DFT results

Crystal, Space group, Case, Method, Single-axis r.m.s. atomic displacement √⟨u²⟩ of Cu at T = 298 K (r2SCAN meta-GGA) [Å]
AgCuZnSnTe4, I-4, element: Cu, "r2SCAN, harmonic", 0.1403
lanthanum copper oxyselenide, P4/nmm, element: Cu, "r2SCAN, harmonic", 0.156